a single Cr adatom at an A step (with a square microfacet) of Ir(111) was studied in transition-state theory on RPBE with r²SCAN+rVV10's prefactor (remark: the same calculation in r2SCAN+rVV10 missed its lab check on barriers), where its rate constant k(25 °C) per path for terrace hops equals 3.9e+09 s⁻¹, its rate constant k(100 °C) per path for terrace hops equals 1.4e+10 s⁻¹ and its rate constant k(250 °C) per path for terrace hops equals 6.2e+10 s⁻¹. a single Ni adatom at a square-microfacet (A-type) step on the Rh(111) surface was studied in transition-state theory on RPBE with PBEsol's prefactor (remark: the same calculation in r2SCAN+rVV10 missed its lab check on barriers), where its rate constant k(25 °C) per path for terrace hops equals 9.2e+09 s⁻¹, its rate constant k(100 °C) per path for terrace hops equals 2.9e+10 s⁻¹ and its rate constant k(250 °C) per path for terrace hops equals 1e+11 s⁻¹. Within transition-state theory on r²SCAN+rVV10, a single Sb adatom at a square-microfacet (A-type) step on the Au(111) surface (remark: this method missed its lab check on barriers; only a scale, as the barrier is under 3 kT) is found to have a rate constant k(400 °C) per path for terrace hops of 1.4e+11 s⁻¹. an individual Sn adatom at the Ru(0001) B-step with triangular microfacets was studied in transition-state theory on r²SCAN+rVV10 with PBEsol's prefactor (remark: this method missed its lab check on barriers; the program warned about an electronic state; the slab's magnetism may be an artefact), where its rate constant k(25 °C) per path for terrace hops equals 6.4e+09 s⁻¹, its rate constant k(100 °C) per path for terrace hops equals 1.9e+10 s⁻¹ and its rate constant k(250 °C) per path for terrace hops equals 6.5e+10 s⁻¹.